compound  case  method  remark  effective coordination number of Ti  largest displacement of Ti from its ideal site [Å]  largest displacement of O from its ideal site [Å]
SrTiO3 perovskite  (111) film clamped to the lattice of SrIrO3, space group Cc  r²SCAN+rVV10  not checked against measurements  5.8  0.10  0.13